{"compound": "orthorhombic Tl3In2P3S3", "space_group": "Pmm2", "method": "B1WC", "remark": "doubtful: it includes the strain energy of another functional's geometry", "energy of mixing from In5P3S3 and Tl5P3S3 in the Pmm2 structure [meV/atom]": 4.999}